m = 4 monophosphate tungsten bronze W₂O₄(PO₄) by Boltzmann equation in the hybrid HSE06 -> proportion of lattice thermal conductivity due to interband phonon tunnelling at room temperature (Boltzmann transport, HSE06) 18.70 %, average phonon linewidth-to-frequency ratio at room temperature from the Boltzmann transport equation with HSE06 1.87 %
magnesium ruthenium fluoride (MgRuF₆) (R3̄) by r²SCAN -> B_0 29 GPa
Lu2Mo3O12 (Pbcn) by r²SCAN -> formation energy from the elements -2.7 eV/atom
CuGa₃As₂Te₂ (P4̄m2) by r²SCAN -> density 5.64 g/cm³, decomposition energy ΔE_d (compound minus competing phases) 16 meV per atom, cohesive energy E_c 3.22 eV/atom
Lu₆CoBi₂ intermetallic (P6̄2m) by GGA-PBEsol -> net magnetic moment μ 0.0 μB/atom
brannerite-type CuV2O6 (C2/m) by Meep, on r2SCAN with the gap of HSE06 -> polarization extinction ratio (PER) of the wire grid at 193 nm 33.8 dB, TM transmittance of the wire-grid polarizer at 193 nm 26 %
barium zinc oxide (Ba₃ZnO₄) (R3̄c) by a photodiode's simulation (drift-diffusion, with HSE06's gap and AMSET on r2SCAN's bands) (remark: for evenly absorbed light, since the calculation absorbs none) -> photodiode cut-off frequency 0.39 GHz, saturation photocurrent density 179.5 A/cm²
gadolinium silver telluride (GdAgTe₂) (P4̄2₁m), (001) slab by r²SCAN -> surface energy σ 0.4 J m-2
magnesium cadmium oxide (MgCd₂O₃) (P3̄m1), carriers: holes by HSE06 with spin-orbit coupling where it matters, averaged at 300 K, over all directions -> average hole effective mass (HSE06) 1.13 m₀
Ga2Te5 (C2/m) by HSE06+D3 -> formation energy from the elements -0.3 eV/atom
dehydroxylated pyrophyllite (Al₂Si₄O₁₁) by Boltzmann equation in r2SCAN+rVV10 -> wave-like tunneling fraction of the lattice thermal conductivity at room temperature from the Boltzmann transport equation with r2SCAN 7.58 %, ratio of maximum to minimum directional lattice thermal conductivity at room temperature from the Boltzmann transport equation with the r2SCAN functional 7.75, minimum over directions of the lattice thermal conductivity κ_l at room temperature from r2SCAN Boltzmann transport 1.56 W/(m·K), r2SCAN Boltzmann-equation mean phonon linewidth relative to frequency at room temperature 2.48 %, r²SCAN+rVV10 κ_l,avg at room temperature 7.7 W/(m·K)
Sn6S5 (C2/m) by r2SCAN+rVV10 -> V/N 24 Å³ per atom
Mn3Al2B2 (P2/m) by r²SCAN -> density 5.29 g/cm³, decomposition energy ΔE_d (compound minus competing phases) 46 meV per atom, cohesive energy E_c 4.51 eV/atom, DOS at E_F 0.41 per eV per atom
Cu₂BeGeTe₄ (I4̄) by strained cells' levels (r2SCAN, without spin-orbit coupling) -> electron deformation potential 3.7 eV
Ca2Nb2O7 (Fd-3m), (211) surface by r²SCAN -> surface energy σ 1.7 J m-2
V2O5 (Pnma) by the Bethe-Salpeter equation for an X-ray absorption spectrum (on r2SCAN's bands) (remark: at one of O's 5 sites) -> σ_abs at the first O K-edge XAS peak (BSE) 0.91 Mb
antiperovskite Mn₄N (Pm3̄m) by r²SCAN -> B_0 136 GPa
scandium tin telluride (Sc₂SnTe₄) (C2/m) by vdW-DF3-opt2 -> net magnetic moment μ 0.0 μB/atom
barium lutetium telluride (BaLu₂Te₄) (Pnma) by Meep, on r2SCAN+rVV10 with the gap of HSE06 -> polarization extinction ratio (PER) of the wire grid at 193 nm 25.1 dB, TM transmittance of the wire-grid polarizer at 193 nm 29 %
Zr9Co7In14 (Fm-3m) by r²SCAN -> formation energy from the elements -0.3 eV/atom
SrPtCd intermetallic (Pnma) by r²SCAN -> rms Fermi velocity 6.55 10⁵ m/s, plasma frequency ω_p along a 3.77 eV, b-axis plasma energy ħω_p 4.29 eV, c-axis plasma frequency 3.87 eV
strontium tantalum oxide (Sr₄Ta₂₅O₄₀) (P2/m) by r²SCAN -> net magnetic moment μ 0.0 μB/atom
tin antimonide (SnSb₃) (R3̄m) by r2SCAN+rVV10 -> formation energy from the elements 0.0 eV/atom
Sr3(BO3)2 (R-3c) by r²SCAN -> static dielectric constant κ 10